Calculated properties

Compound & Case & Theory & Remark & Result \\
\hline
Ru(0001), with a quarter layer of O in hcp hollows (2×2) & recoil ejection of O from the surface, kick 50° from the outward normal at a random open azimuth to the O atom, which has 3 O-Ru bonds to the surface and is outermost, 1.01 nm² cell at 0 K & r2SCAN+rVV10 on r2SCAN geometries & the same calculation in r2SCAN missed its lab check on differences between elements' cohesive energies & frozen-atom removal energy (to take neutral O far away with every atom frozen) 6.09 eV \\
initially bare TiN(100), then modified (N replaced by 3 Cl: 5.6 per nm²) & recoil ejection of TiCl3 from the surface, kick along the outward normal to the group TiCl3 as a whole, which has 2 Ti-Cl bonds to the surface and whose Ti lies 1.39 Å below the highest atom, 0.71 nm² cell at 0 K & r²SCAN & not checked against measurements & frozen-atom removal energy (to take neutral TiCl3 far away with every atom frozen) 2.80 eV \\
Si(111), with one H on each top Si atom, then modified (H replaced by I: 7.8 per nm²) & recoil ejection of I from the surface, kick along the outward normal to the I atom, which has 1 I-Si bond to the surface and is outermost, 1.15 nm² cell at 0 K & HSE06 on r2SCAN geometries & the same calculation in r2SCAN missed its lab check on differences between elements' cohesive energies & frozen-atom removal energy (to take neutral I far away with every atom frozen) 2.35 eV \\
rearranged amorphous InGaZnO4 with OH, then modified by adding 5.2 HF per nm² & recoil ejection of Zn(OH2) from the surface, kick along the outward normal to the group Zn(OH2) as a whole, which has 2 Zn-O and 2 Zn-F bonds to the surface and whose Zn lies 2.09 Å below the highest atom, 1.16 nm² cell at 0 K & RPBE on r2SCAN geometries & not checked against measurements; a learned potential made the glass & frozen-atom removal energy (to take neutral Zn(OH2) far away with every atom frozen) 7.90 eV \\
rearranged form of amorphous Si3N4 with NH2 and NH, then modified (added HCl: 3.4 per nm²) & recoil ejection of NH3 from the surface, kick along the outward normal to the group NH3 as a whole, which has 1 N-Si bond to the surface and whose N lies 2.00 Å below the highest atom, 1.16 nm² cell at 0 K & r2SCAN+rVV10 on r2SCAN geometries & not checked against measurements; a learned potential made the glass & frozen-atom removal energy (to take neutral NH3 far away with every atom frozen) 3.77 eV \\
rearranged form of fluorinated monoclinic HfO2(-111), with F, then modified (O replaced by 2 F: 0.8 per nm²) & recoil ejection of HfF3 from the surface, kick along the outward normal to the group HfF3 as a whole, which has 3 Hf-F bonds to the surface and whose Hf lies 1.07 Å below the highest atom, 1.31 nm² cell at 0 K & r2SCAN+rVV10 on r2SCAN geometries & not checked against measurements & frozen-atom removal energy (to take neutral HfF3 far away with every atom frozen) 9.38 eV \\
surface obtained by adding 15.2 N atoms per nm² to bare Mo(100) & recoil ejection of N from the surface, kick along the outward normal to the N atom, which has 3 N-Mo bonds to the surface and is outermost, 0.79 nm² cell at 0 K & r2SCAN+rVV10 on r2SCAN geometries & the same calculation in r2SCAN missed its lab check on differences between elements' cohesive energies & frozen-atom removal energy (to take neutral N far away with every atom frozen) 7.90 eV \\
Si0.5Ge0.5(100)-(2×1):H, one H per dimer atom, with an added O areal density of 3.3 nm⁻² & recoil ejection of SiHO from the surface, kick along the outward normal to the group SiHO as a whole with ligands that it shared with its neighbours, which has 1 Si-Ge, 1 Si-O and 1 O-Si bonds to the surface and whose Si lies 1.36 Å below the highest atom, 1.22 nm² cell at 0 K & HSE06 on r2SCAN geometries & not checked against measurements & frozen-atom removal energy (to take neutral SiHO far away with every atom frozen) 9.92 eV \\
rearranged form of amorphous Al2O3 with OH, then modified (added HF: 5.4 per nm²) & recoil ejection of H2O from the surface, kick along the outward normal to the group H2O as a whole, which has no covalent bonds to the surface and whose O lies 0.96 Å below the highest atom, 1.11 nm² cell at 0 K & r2SCAN+rVV10 on r2SCAN geometries & not checked against measurements; a learned potential made the glass & frozen-atom removal energy (to take neutral H2O far away with every atom frozen) 1.33 eV \\
initially bare cubic TaN(100), then modified (added Cl: 2.6 per nm²) & recoil ejection of Cl from the surface, kick along the outward normal to the Cl atom, which has 1 Cl-Ta bond to the surface and is outermost, 0.77 nm² cell at 0 K & r2SCAN+rVV10 on r2SCAN geometries & not checked against measurements & frozen-atom removal energy (to take neutral Cl far away with every atom frozen) 4.74 eV \\
unterminated wurtzite-phase ZnO(10-10) & recoil ejection of Zn from the surface, kick along the outward normal to the Zn atom, which has 4 Zn-O bonds to the surface and lies 0.84 Å below the highest atom, 1.34 nm² cell at 0 K & RPBE on r2SCAN geometries & not checked against measurements & frozen-atom removal energy (to take neutral Zn far away with every atom frozen) 5.84 eV \\
GaN(0001), with H on three in four of the top Ga atoms & recoil ejection of H from the surface, kick along the outward normal to the H atom, which has 1 H-Ga bond to the surface and is outermost, 1.05 nm² cell at 0 K & PBEsol on r2SCAN geometries & not checked against measurements & frozen-atom removal energy (to take neutral H far away with every atom frozen) 3.52 eV \\
surface obtained by adding 3.6 Cl atoms per nm² to bare Al(111) & recoil ejection of Cl from the surface, kick along the outward normal to the Cl atom, which has 1 Cl-Al bond to the surface and is outermost, 0.83 nm² cell at 0 K & r²SCAN & this method missed its lab check on differences between elements' cohesive energies & frozen-atom removal energy (to take neutral Cl far away with every atom frozen) 4.58 eV \\
InP(100)-(2×2), ending in P dimers with one H each & recoil ejection of H from the surface, kick along the outward normal to the H atom, which has 1 H-P bond to the surface and is outermost, 1.39 nm² cell at 0 K & r²SCAN & not checked against measurements & frozen-atom removal energy (to take neutral H far away with every atom frozen) 3.36 eV \\
surface obtained by adding 1.4 N atoms per nm² to bare Cu(110) & recoil ejection of N from the surface, kick along the outward normal to the N atom, which has 5 N-Cu bonds to the surface and is outermost, 0.72 nm² cell at 0 K & r2SCAN+rVV10 on r2SCAN geometries & the same calculation in r2SCAN missed its lab check on differences between elements' cohesive energies & frozen-atom removal energy (to take neutral N far away with every atom frozen) 4.67 eV \\
clean Ge(100)-p(2×2) buckled-dimer surface after addition of 6.3 O atoms per nm² & recoil ejection of GeO from the surface, kick along the outward normal to the group GeO as a whole with ligands that it shared with its neighbours, which has 1 Ge-O and 1 O-Ge bonds to the surface and whose Ge is outermost, 1.28 nm² cell at 0 K & RPBE on r2SCAN geometries & the same calculation in r2SCAN missed its lab check on differences between elements' cohesive energies & frozen-atom removal energy (to take neutral GeO far away with every atom frozen) 4.43 eV \\
AlN(0001):NH2(0.75 ML)+NH3(0.25 ML) on top Al atoms & recoil ejection of H from the surface, kick along the outward normal to the H atom, which has 1 H-N bond to the surface and is outermost, 1.00 nm² cell at 0 K & r2SCAN+rVV10 on r2SCAN geometries & not checked against measurements & frozen-atom removal energy (to take neutral H far away with every atom frozen) 4.99 eV \\
α-cristobalite SiO2(101) with 4.9 F per nm², then modified (added HF: 4.9 per nm²) & recoil ejection of HF from the surface, kick along the outward normal to the group HF as a whole, which has no covalent bonds to the surface and whose F lies 1.21 Å below the highest atom, 1.63 nm² cell at 0 K & HSE06 on r2SCAN geometries & not checked against measurements & frozen-atom removal energy (to take neutral HF far away with every atom frozen) 0.97 eV \\
pristine (110) facet of RuAl & recoil ejection of Ru from the surface, kick along the outward normal to the Ru atom, which has 4 Ru-Ru and 6 Ru-Al bonds to the surface and is outermost, 1.00 nm² cell at 0 K & r²SCAN & not checked against measurements & frozen-atom removal energy (to take neutral Ru far away with every atom frozen) 7.27 eV \\
clean MgO(100) after replacing O with 2 F at 11.4 nm⁻² & recoil ejection of O from the surface, kick along the outward normal to the O atom, which has 4 O-Mg bonds to the surface and lies 2.09 Å below the highest atom, 1.41 nm² cell at 0 K & r²SCAN & not checked against measurements & frozen-atom removal energy (to take neutral O far away with every atom frozen) 9.77 eV \\
monolayer of MoS2, then modified (S replaced by F: 2.9 per nm²) & recoil ejection of Mo from the surface, kick along the outward normal to the Mo atom, which has 3 Mo-S and 3 Mo-F bonds to the surface and lies 1.51 Å below the highest atom, 1.40 nm² cell at 0 K & PBEsol on r2SCAN geometries & not checked against measurements & frozen-atom removal energy (to take neutral Mo far away with every atom frozen) 10.66 eV \\
reconstructed clean β-Ga2O3(010) & recoil ejection of O from the surface, kick along the outward normal to the O atom, which has 3 O-Ga bonds to the surface and lies 1.53 Å below the highest atom, 1.37 nm² cell at 0 K & r²SCAN & not checked against measurements & frozen-atom removal energy (to take neutral O far away with every atom frozen) 7.13 eV \\
initially bare W(110), then modified (added F: 7.1 per nm²) & recoil ejection of WF2 from the surface, kick along the outward normal to the group WF2 as a whole with ligands that it shared with its neighbours, which has 10 W-W and 3 F-W bonds to the surface and whose W lies 1.55 Å below the highest atom, 0.85 nm² cell at 0 K & RPBE on r2SCAN geometries & the same calculation in r2SCAN missed its lab check on differences between elements' cohesive energies & frozen-atom removal energy (to take neutral WF2 far away with every atom frozen) 10.75 eV \\
bare anatase TiO2(101) & recoil ejection of O from the surface, kick along the outward normal to the O atom, which has 2 O-Ti bonds to the surface and is outermost, 1.16 nm² cell at 0 K & r2SCAN+rVV10 on r2SCAN geometries & not checked against measurements & frozen-atom removal energy (to take neutral O far away with every atom frozen) 8.60 eV \\